First-principles data

BN (space group P-6m2, no. 187), neutral interstitial B, (0001) biaxial strain ε = -3%, 36-atom cell, B-rich limit
functional: PET-OMat-S (machine-learned potential)
remark: doubtful: it includes the strain energy of another functional's geometry
energy of formation: 6.0 eV

RhRu9 (space group P-6m2, no. 187), Pd substituting for Ru (site 4 of 5), 11.1% Pd doping
functional: PBEsol+SOC
N(E) within ~0.4 eV of E_F: 0.947 states/eV per atom

Al4NiTi (010) (space group Amm2, no. 38), slab thickness = 5.9 Å
functional: GGA-PBEsol
mean nearest-neighbor separation: 2.550 Å
film thickness t from the outermost nuclear positions: 4.307 Å
minimum interatomic distance: 2.381 Å

Al2In3P4As (space group Cm, no. 8), Pb substituting for In (site 2 of 3), 1 of 9 replaced
functional: PET-OMat-S (machine-learned potential)
substitutional energy: 1.3 eV

Ti3CN2 (space group P-1, no. 2), As substituting for N (site 3 of 3), 1 of 12 replaced
functional: GGA-PBEsol
N(E) within ~0.4 eV of E_F: 0.350 states/eV per atom

TiSiC2 (space group P3m1, no. 156), neutral vacant C site (site 6 of 8), 48 atoms per supercell, pure elements as reference
functional: GGA-PBE
energy of formation: 1.1 eV

CaB6 (110) (space group Pm-3m, no. 221), slab thickness = 14.6 Å
functional: r²SCAN
mean nearest-neighbor separation: 1.857 Å
film thickness t from the outermost nuclear positions: 13.43 Å
minimum interatomic distance: 1.636 Å

SnHfZn2O6 (space group R3, no. 146), neutral vacant Hf site, 40-atom host supercell
functional: r²SCAN
net magnetic moment of the simulation cell (spin only): 4 μB
max. atomic spin moment m_s: 0.488 μB